| Compound | Space group | Case | Functional | Remark | Result | lab value |
|---|---|---|---|---|---|---|
| tetragonal CdSiAs2(110) with a cubic Na2Se(111) overlayer | - | - | r²SCAN+rVV10 | - | work of separation W_sep 0.28 J/m2; shortest interatomic distance across the interface 2.80 Å; interface dipole potential step ΔV -1.18 eV | - |
| P0.9Pr0.1O2.4/GaN insulator-semiconductor interface | - | - | dielectric-dependent PBE0 | a learned potential made the glass; 4f levels left out | calculated dielectric film band gap (E_g) 9.456 eV | - |
| cubic ZrO2(110)/cubic BeTe(110) | - | - | r²SCAN+rVV10 with HSE06 band edges | - | valence band offset E_v(ZrO2) − E_v(BeTe) -2.82 eV; conduction band offset E_c(ZrO2) − E_c(BeTe) -0.21 eV | - |
| C occupying the Si site at the SiO2/Si(110) boundary, graded model | - | 1.59×10¹⁴/cm² | DFT-r2SCAN | energies inside the oxide are probably several eV too high; an idealized interface; this method failed its lab check | energy on the substitutional site in the interior of Si relative to the main interface site 0.46 eV; energy on the substitutional site in the fifth atomic layer of Si relative to the main interface site 0.39 eV; relative energy (Si site in the 2nd Si atomic layer vs. main interface site) 0.00 eV; energy on the substitutional site in the first atomic layer of Si relative to the main interface site 1.89 eV; energy difference ΔE (Si site in the bulk-like region of SiO2 minus main interfacial site) 5.65 eV; energy difference ΔE (O site in the bulk-like region of SiO2 minus main interfacial site) 3.53 eV | - |
| orthorhombic BaMgF4(010)/orthorhombic Sr2Ta2O7(010) | - | - | r²SCAN+rVV10 with HSE06 band edges | - | valence band offset E_v(BaMgF4) − E_v(Sr2Ta2O7) -2.79 eV; conduction band offset E_c(BaMgF4) − E_c(Sr2Ta2O7) 2.32 eV | - |
| monoclinic InGa3N4(010) [wurtzite (11-20)] contacted by cubic MgAu(110) | - | - | r²SCAN+rVV10 with HSE06 band edges | this method failed a lab check: a barrier's change between two metals on one substrate | Schottky barrier to the conduction band 0.87 eV; Schottky barrier to the valence band 1.32 eV | - |
| tetragonal HfO2(001) with an orthorhombic ZrO2(100) overlayer | - | - | r²SCAN+rVV10 | - | work of separation W_sep 3.55 J/m2; shortest interatomic distance across the interface 2.14 Å; interface dipole potential step ΔV -0.43 eV | - |
| In0.5625Al0.1875Ga0.25P/GaAsP (12.5% P) interface grown on GaAs(110) | - | - | HSE06 + spin-orbit coupling | - | conduction band offset E_c(GaAs0.875P0.125) − E_c(In0.5625Al0.1875Ga0.25P) -0.197 eV; valence band offset E_v(In0.5625Al0.1875Ga0.25P) − E_v(GaAs0.875P0.125) -0.502 eV; calculated E_g(In0.5625Al0.1875Ga0.25P) 2.085 eV; calculated E_g(GaAs0.875P0.125) 1.387 eV | - |
| AgMg(110)–Zr-terminated CaZrO3(010) (orthorhombic perovskite structure) interface | - | - | r²SCAN+rVV10 | - | interface spacing 2.15 Å | - |
| Nb3In/AlGaN2(10-10) | - | - | DFT-r2SCAN | - | energy per unit interface area 0.81 J/m2 | - |
| Au(001) on ZrO2(111) (baddeleyite structure) | - | - | r²SCAN+rVV10 | this method failed a lab check: a work of adhesion's change between two substrates | work of separation W_sep 0.73 J/m2; effective work of adhesion min(W_sep, 2γ_metal) 0.73 J/m2; equilibrium contact angle 118 ° | - |
| ScNiGa2/β-Ga2O3(001) | - | - | DFT-r2SCAN | - | energy per unit interface area -0.23 J/m2 | - |
| orthorhombic ZnSiN2(010) contacted by cubic YPt2(110) | - | - | r²SCAN+rVV10 with HSE06 band edges | this method failed a lab check: a barrier's change between two metals on one substrate | Schottky barrier to the conduction band 2.37 eV; Schottky barrier to the valence band 2.50 eV | - |
| PdIn/β-Ga2O3(001) | - | - | DFT-r2SCAN | - | energy per unit interface area 1.35 J/m2 | - |
| V5Si3 on AlGaAs2(110) | - | - | r²SCAN with HSE06 band edges | this method failed its lab check | Schottky barrier to the conduction band 0.65 eV; Schottky barrier to the valence band 1.09 eV | - |
| trigonal Ti2O(01-11) with an orthorhombic ZrSi2(001) overlayer | - | - | r²SCAN+rVV10 | - | work of separation W_sep 2.86 J/m2; shortest interatomic distance across the interface 2.30 Å; contact potential difference 0.85 eV | - |
| NbPd3 on GaP(001) | - | - | DFT-r2SCAN | - | energy per unit interface area 0.58 J/m2 | - |
| ZrO2 with a crystalline Rh3Ru overlayer, with 4.5 interfacial O atoms per nm² | - | - | r²SCAN with HSE06 band edges | a learned potential made the glass; doubtful | Schottky barrier to the valence band 2.729 eV | - |
| tetragonal PtS(101) with a cubic Ca3SnO(110) overlayer | - | - | r²SCAN+rVV10 | - | work of separation W_sep 1.68 J/m2; shortest interatomic distance across the interface 2.70 Å; interface dipole potential step ΔV -3.11 eV | - |
| cubic RuSi(110) with a hexagonal Tc(0001) overlayer | - | - | r²SCAN+rVV10 | this method failed a lab check: work of separation | work of separation W_sep 4.35 J/m2 | - |
| orthorhombic AlTaO4(010) with a cubic BaSe(100) overlayer | - | - | r²SCAN+rVV10 | - | work of separation W_sep 1.44 J/m2; shortest interatomic distance across the interface 2.57 Å; interface dipole potential step ΔV -1.08 eV | - |
| ZrSi/Si(111), with interfacial B | - | - | r²SCAN with HSE06 band edges | this method failed its lab check | Schottky barrier to the conduction band 0.78 eV; Schottky barrier to the valence band 0.34 eV | - |
| Ga0.5Y0.5O1.29N0.14/GaN insulator-semiconductor interface | - | - | r²SCAN with hybrid band edges | a learned potential made the glass | valence band offset (VBO, barrier for holes from GaN into Ga0.5Y0.5O1.29N0.14) 0.637 eV | - |
| copper(I) iodide | F-43m, #216 | - | DFT-r2SCAN | a coarse k-mesh leaves it low | high-frequency permittivity ε_∞ 5.7 | CuI (zincblende, F-43m): electronic permittivity 5.5 |
| cubic AlP(110)/cubic PbS(100) | - | - | r²SCAN+rVV10 with HSE06 band edges | - | valence band offset E_v(AlP) − E_v(PbS) -0.54 eV | - |
| tetragonal SnO2(100) with a hexagonal PbI2(0001) overlayer | - | - | r²SCAN+rVV10 | - | work of separation W_sep 0.19 J/m2; shortest interatomic distance across the interface 3.17 Å; interface dipole potential step ΔV -0.27 eV | - |
| PdBi2/1L ZrSe2 | - | - | r²SCAN+rVV10 | - | work of separation without relaxation 0.475 J/m2; interface distance d 3.118 Å; contact work function 3.791 eV; vacuum-level shift ΔE_vac upon sheet adsorption 1.314 eV | - |
| monolayer WS2 stacked on monolayer ZrNI | - | - | r²SCAN+rVV10 | - | binding energy between the layers 16.48 meV/Å^2; interlayer separation 3.621 Å; potential step due to the interface dipole 0.071 eV | - |
| TiN(001)–Ti-terminated CaTiO3(010) (orthorhombic perovskite structure) interface | - | - | r²SCAN+rVV10 with HSE06 band edges | - | Schottky barrier to the conduction band 0.17 eV | - |
| Rh(001)–ZnGa2O4(001) (spinel structure) interface | - | - | r²SCAN+rVV10 with HSE06 band edges | - | Schottky barrier to the conduction band 1.49 eV | - |
| orthorhombic Al4CO4(110) with a hexagonal Ti3AlC2(0001) overlayer | - | - | r²SCAN+rVV10 | this method failed a lab check: work of separation | work of separation W_sep 1.79 J/m2 | - |
| VN(100)/1L GaSe | - | - | r²SCAN+rVV10 with HSE06 band edges | this method failed a lab check: a barrier's change between two contacts, against spectra | Schottky barrier to the conduction band 0.605 eV; Schottky barrier to the valence band 2.383 eV | - |